DFT results

BeCd<sub>3</sub>Te<sub>4</sub> [I-42m]
functional: HSE06
calculated bandgap energy: 2.00 eV

Zr2Ni2Sn [P42/mnm], (100) surface, 7.0 Å film
functional: HSEsol
calculated bandgap energy: 0.00 eV